Q: What does PET-OMAD-S (machine-learned potential) give for ordered KAu4Sn0.5Ge1.5 (Fmm2)?
A: The max. Γ phonon freq. (computed cell) is 181.3 cm-1.

Task: estimate the LDA result for ScNbSi4 (0 1 0) (Amm2) (3.6 Å thick film) (remark: doubtful: it includes the strain energy of another functional's geometry).
Answer: surface energy per unit area 2.1 J m⁻²